First-principles data

Within r2SCAN+rVV10, the band of the C-C stretch of CH bonded to two C and Ru (mixed with the bend of CH bonded to two C and Ru; skeletal bend at Ru bonded to two C and 9 Ru; the 4th highest in wavenumber of 4 such; one mode per cell) at the reacting site after the step RuCp2 → Ru(C5H5)* + C5H5* on Ru(0001) with 0.25 ML of O in hcp hollows, (2×2) (in-plane cell area of 1.0 nm²) (remark: the product may have lower forms) is found to have an average interatomic distance in the bonds that stretch of 1.458 Å, a Cartesian spring constant between the bonded atoms along the internuclear axis of 22.7 eV/Å² and a contribution of the assigned motion to the band of 54 %.